Relaxed structures from a DFT study of the reaction PH3(g) + Cl* → PH2* + HCl(g) (exchange with a surface group; the molecule's H atom bonds to the surface group's Cl atom, and the rest of the molecule stays on the surface) at a surface Ga atom on otherwise clean GaAs(110)

They can include metastable forms and reference structures, such as a clean host or a free molecule. Learned potentials proposed many of the starting structures, and made any amorphous part.

A slab (As30ClGa30H16P), relaxed in r2SCAN+rVV10 with the first 24 atoms held:
78
Lattice="11.9806 0 0 0 11.2954 0 0 0 25" pbc="T T F"
H 0 0.529 6.033
H 3.994 0.529 6.033
H 7.987 0.529 6.033
H 1.997 3.73 6
H 5.99 3.73 6
H 9.984 3.73 6
H 0 6.176 6.033
H 3.994 6.176 6.033
H 7.987 6.176 6.033
H 1.997 9.378 6
H 5.99 9.378 6
H 9.984 9.378 6
As 0 1.412 7.282
As 3.994 1.412 7.282
As 7.987 1.412 7.282
Ga 1.997 2.824 7.282
Ga 5.99 2.824 7.282
Ga 9.984 2.824 7.282
As 0 7.06 7.282
As 3.994 7.06 7.282
As 7.987 7.06 7.282
Ga 1.997 8.472 7.282
Ga 5.99 8.472 7.282
Ga 9.984 8.472 7.282
Ga 3.997 5.571 9.243
Ga 7.985 5.569 9.239
Ga 11.979 5.567 9.236
Ga -0.001 11.223 9.245
Ga 3.996 11.215 9.226
Ga 7.987 11.225 9.246
As 1.998 4.16 9.295
As 5.991 4.155 9.301
As 9.982 4.16 9.294
As 1.996 9.807 9.292
As 5.993 9.805 9.294
As 9.983 9.812 9.29
As 4 1.333 11.226
Ga 1.989 8.366 11.247
As 7.99 1.323 11.27
As 11.976 1.327 11.267
Ga 1.992 2.74 11.268
Ga 9.98 2.749 11.273
Ga 6.004 2.751 11.29
As 3.995 6.954 11.276
As 7.996 6.954 11.266
As 11.967 6.959 11.256
Ga 6 8.369 11.256
Ga 9.979 8.392 11.258
As 1.998 4.173 13.249
As 1.966 9.824 13.224
As 6.019 9.818 13.242
As 9.977 9.833 13.245
Ga 3.992 11.161 13.185
As 6 4.144 13.291
As 9.981 4.16 13.288
Ga 0.001 5.588 13.314
Ga 4.016 5.582 13.348
Ga 7.975 5.586 13.333
Ga 11.964 11.265 13.329
Ga 7.99 11.283 13.35
Ga 2.003 8.007 14.789
Ga 6.026 7.996 14.817
Ga 9.979 8.001 14.806
Ga 9.963 2.325 14.874
As 4.006 1.39 15.082
Ga 1.849 2.58 15.067
Ga 6.144 2.669 15.239
As 7.994 1.12 15.524
As 11.956 1.118 15.504
As 0.012 6.817 15.463
As 8.005 6.797 15.496
As 4.002 6.855 15.475
H 3.939 0.47 16.278
Cl 5.789 3.849 17.083
P 2.083 3.852 17.157
H 2.895 5.004 17.183
H 0.883 4.311 17.731
H 2.616 3.091 18.214

A slab (As30ClGa30H16P), relaxed in r2SCAN+rVV10 with the first 24 atoms held:
78
Lattice="11.9806 0 0 0 11.2954 0 0 0 25" pbc="T T F"
H 0 0.529 6.033
H 3.994 0.529 6.033
H 7.987 0.529 6.033
H 1.997 3.73 6
H 5.99 3.73 6
H 9.984 3.73 6
H 0 6.176 6.033
H 3.994 6.176 6.033
H 7.987 6.176 6.033
H 1.997 9.378 6
H 5.99 9.378 6
H 9.984 9.378 6
As 0 1.412 7.282
As 3.994 1.412 7.282
As 7.987 1.412 7.282
Ga 1.997 2.824 7.282
Ga 5.99 2.824 7.282
Ga 9.984 2.824 7.282
As 0 7.06 7.282
As 3.994 7.06 7.282
As 7.987 7.06 7.282
Ga 1.997 8.472 7.282
Ga 5.99 8.472 7.282
Ga 9.984 8.472 7.282
Ga -0.001 5.567 9.236
Ga 3.996 5.571 9.242
Ga 7.985 5.57 9.239
Ga -0.001 11.222 9.244
Ga 3.996 11.215 9.228
Ga 7.986 11.224 9.244
As 1.998 4.159 9.294
As 5.99 4.157 9.3
As 9.982 4.159 9.295
As 1.996 9.807 9.293
As 5.993 9.804 9.296
As 9.983 9.812 9.288
As 3.999 1.333 11.23
As 7.985 1.321 11.267
As 11.975 1.327 11.265
Ga 1.989 2.739 11.265
Ga 9.977 2.747 11.274
Ga 6.003 2.751 11.287
As 3.996 6.955 11.274
As 7.997 6.956 11.266
As 11.972 6.959 11.258
Ga 1.992 8.371 11.254
Ga 6 8.37 11.259
Ga 9.984 8.39 11.254
As 1.997 4.174 13.243
As 1.973 9.829 13.235
As 9.979 9.843 13.231
Ga 3.999 11.172 13.198
As 6.001 4.142 13.289
As 9.979 4.159 13.289
Ga 4.012 5.579 13.34
Ga 7.973 5.587 13.333
Ga 11.977 5.589 13.318
As 6.01 9.804 13.255
Ga 7.985 11.272 13.339
Ga 11.971 11.272 13.332
Ga 1.989 8.001 14.793
Ga 5.998 7.972 14.83
Ga 9.954 8.02 14.792
Ga 9.973 2.32 14.871
As 4.027 1.406 15.103
Ga 1.865 2.592 15.069
Ga 6.187 2.669 15.237
As 8.012 1.098 15.511
As 11.971 1.13 15.506
As 3.971 6.819 15.485
As 7.998 6.799 15.496
As 11.96 6.839 15.454
H 3.95 0.476 16.292
P 2.154 3.865 17.148
Cl 6.006 3.876 17.089
H 1.361 5.009 17.363
H 3.454 4.301 17.465
H 1.826 3.086 18.276

A slab (As30ClGa30H16P), relaxed in r2SCAN+rVV10 with the first 24 atoms held:
78
Lattice="11.9806 0 0 0 11.2954 0 0 0 25" pbc="T T F"
H 0 0.529 6.033
H 3.994 0.529 6.033
H 7.987 0.529 6.033
H 1.997 3.73 6
H 5.99 3.73 6
H 9.984 3.73 6
H 0 6.176 6.033
H 3.994 6.176 6.033
H 7.987 6.176 6.033
H 1.997 9.378 6
H 5.99 9.378 6
H 9.984 9.378 6
As 0 1.412 7.282
As 3.994 1.412 7.282
As 7.987 1.412 7.282
Ga 1.997 2.824 7.282
Ga 5.99 2.824 7.282
Ga 9.984 2.824 7.282
As 0 7.06 7.282
As 3.994 7.06 7.282
As 7.987 7.06 7.282
Ga 1.997 8.472 7.282
Ga 5.99 8.472 7.282
Ga 9.984 8.472 7.282
Ga 4.002 5.575 9.246
Ga 7.984 5.575 9.244
Ga 11.977 5.574 9.24
Ga 3.996 11.21 9.224
Ga 7.988 11.22 9.241
Ga 11.976 11.216 9.239
As 1.999 4.168 9.286
As 5.992 4.155 9.301
As 9.982 4.162 9.293
As 1.996 9.805 9.296
As 5.992 9.803 9.297
As 9.982 9.806 9.292
As 4.001 1.326 11.228
Ga 1.994 2.732 11.24
As 7.988 1.317 11.264
As 11.975 1.325 11.26
Ga 6.004 2.744 11.284
Ga 9.976 2.749 11.269
As 3.997 6.953 11.283
As 7.994 6.962 11.269
As 11.969 6.967 11.259
Ga 1.994 8.371 11.261
Ga 5.997 8.376 11.267
Ga 9.981 8.395 11.268
As 1.987 4.201 13.213
Ga 4.003 11.164 13.197
As 6.008 4.138 13.279
As 9.969 4.181 13.269
Ga 7.963 5.612 13.345
Ga 11.962 5.614 13.325
As 1.98 9.811 13.259
As 6.02 9.806 13.272
As 9.977 9.813 13.251
Ga 11.961 11.234 13.303
Ga 8.002 11.267 13.335
Ga 4.034 5.579 13.356
Ga 1.829 2.431 14.802
Ga 9.948 2.356 14.845
Ga 2.002 7.963 14.817
Ga 6 7.962 14.844
Ga 9.988 8.147 15.017
As 4.018 1.422 15.112
Ga 6.181 2.712 15.255
As 8 1.125 15.499
As 11.94 1.141 15.494
As 0.005 6.79 15.468
As 3.991 6.792 15.505
As 8.003 6.798 15.492
H 3.859 0.485 16.285
Cl 5.98 3.883 17.094
P 10.078 9.383 17.169
H 9.138 10.373 17.523
H 11.273 10.02 17.555
H 9.921 8.479 18.238

A slab (As30Ga30H15P), relaxed in r2SCAN+rVV10 with the first 24 atoms held:
76
Lattice="11.9806 0 0 0 11.2954 0 0 0 25" pbc="T T F"
H 0 0.529 6.033
H 3.994 0.529 6.033
H 7.987 0.529 6.033
H 1.997 3.73 6
H 5.99 3.73 6
H 9.984 3.73 6
H 0 6.176 6.033
H 3.994 6.176 6.033
H 7.987 6.176 6.033
H 1.997 9.378 6
H 5.99 9.378 6
H 9.984 9.378 6
As 0 1.412 7.282
As 3.994 1.412 7.282
As 7.987 1.412 7.282
Ga 1.997 2.824 7.282
Ga 5.99 2.824 7.282
Ga 9.984 2.824 7.282
As 0 7.06 7.282
As 3.994 7.06 7.282
As 7.987 7.06 7.282
Ga 1.997 8.472 7.282
Ga 5.99 8.472 7.282
Ga 9.984 8.472 7.282
Ga 3.993 5.58 9.249
Ga 7.993 5.581 9.246
Ga 11.976 5.578 9.245
Ga 0.001 11.213 9.237
Ga 4.001 11.205 9.221
Ga 7.979 11.215 9.238
As 1.995 4.166 9.288
As 5.992 4.169 9.287
As 9.984 4.158 9.293
As 1.998 9.803 9.3
As 5.991 9.793 9.304
As 9.981 9.812 9.293
As 3.997 1.321 11.229
Ga 1.985 2.722 11.238
Ga 6.002 2.736 11.243
As 7.988 1.306 11.269
As 11.975 1.302 11.268
Ga 9.982 2.732 11.259
As 3.998 6.964 11.275
As 7.995 6.974 11.263
As 11.97 6.978 11.263
Ga 1.998 8.382 11.278
Ga 5.997 8.389 11.299
Ga 9.978 8.407 11.275
As 1.995 4.21 13.194
As 6.006 4.223 13.206
As 9.969 4.177 13.239
Ga 4.038 11.135 13.188
Ga 11.961 5.607 13.319
As 6.005 9.727 13.328
As 1.996 9.794 13.3
As 9.97 9.81 13.301
Ga 7.943 11.209 13.319
Ga 11.979 11.216 13.326
Ga 4.002 5.649 13.378
Ga 7.999 5.661 13.356
Ga 9.975 2.364 14.813
Ga 1.781 2.467 14.796
Ga 6.197 2.473 14.808
Ga 2.025 7.93 14.871
Ga 9.95 7.947 14.869
As 3.989 1.448 15.11
Ga 5.987 8.271 15.349
As 8.019 1.129 15.516
As 11.939 1.131 15.519
As 4.014 6.773 15.515
As 7.961 6.783 15.506
As 11.975 6.774 15.483
H 4.031 0.509 16.29
P 5.783 9.706 17.204
H 7.165 9.786 17.515
H 5.544 8.636 18.108
